TaHfMoP3 (R3) was studied in r²SCAN+SOC, where its energy of formation equals -1.00 eV/atom.
Within DFT-r2SCAN, KAlS3 (Cmc2_1) is found to have a mean electronic relative permittivity of 5.962 and a long-wavelength refractive index (mean over directions) of 2.442.
Within DFT-r2SCAN, Ru2Co2Ni (P2/m) is found to have a net moment of 0.95 μB/atom.
Within DFT-r2SCAN, ZrTaAl (Imma) is found to have an electron-phonon coupling constant λ of 0.736 and an electrons' mean free path at 300 K of 2.382 nm.
Within DFT-PBEsol, RbBa2TaO5 (Immm) (biaxially strained by -0.8% in the (010) plane) is found to have an energy relative to the unstrained cell of 1.470 meV/atom and a mean in-plane stress, positive in tension of -1.703 GPa.
Within LDA (VWN), PdIn2 (Fm-3m) is found to have a calculated band gap of 0.00 eV.
HfZrNbN3 (P-6m2) was studied in PET-MAD-S 1.6 (machine-learned potential), where its shear modulus (Hill average) equals 177.8 GPa, its Young's modulus (Hill average) equals 427.2 GPa, its elastic constant C11 equals 486.3 GPa, its elastic constant C12 equals 130.2 GPa, its elastic constant C13 equals 91.96 GPa and its elastic constant C33 equals 542.0 GPa.
Sc2YGaN4 (R3m) was studied in DFT-PBEsol, where its elastic Debye temperature equals 633.0 K.
VPd2Cu (P4/mmm) was studied in PET-OMAD-S (machine-learned potential), where its shear modulus (Hill average) equals 76.47 GPa, its Young's modulus (Hill average) equals 202.1 GPa, its elastic constant C11 equals 302.1 GPa, its elastic constant C12 equals 101.4 GPa, its elastic constant C13 equals 162.3 GPa and its elastic constant C33 equals 241.3 GPa.
LaPd2PtAuAg (Cm) was studied in DFT-r2SCAN, where its density of states within about 0.4 eV of the Fermi level equals 0.485 states/eV per atom, its highest zone-centre vibration of the computed cell equals 247.3 cm⁻¹ and its energy of mixing from LaPd2Pt2Ag and LaPd2Au2Ag in the Imm2 structure equals 0.735 meV/atom.
LaYTl2S4 (P2/m) was studied in r²SCAN+SOC, where its volume equals 27.8 Å³/atom.
Cs2ThBr5I (I4mm) (-0.8% axial strain in the [100] direction) was studied in DFT-HSE06, where its volume equals 43.9 Å³/atom.
Within DFT-PBEsol, Ta3Nb5Pt2 (Amm2) (+1.2% shear strain between [010] and [100]) is found to have a calculated band gap of 0.00 eV.
Ca3N2 (P6_3/mmc) was studied in DFT-PBEsol, where its lowest optical phonon at the zone centre (negative if imaginary) equals 83.62 cm⁻¹.
Within SevenNet-0 (machine-learned potential), NdFeSi3 (I4mm) is found to have a lowest optical phonon at the zone centre (negative if imaginary) of 100.1 cm⁻¹.
Within TM, MgMnCo2 (P4/mmm) (biaxially strained by -0.75% in the (001) plane) is found to have a net moment of 0.86 μB/atom.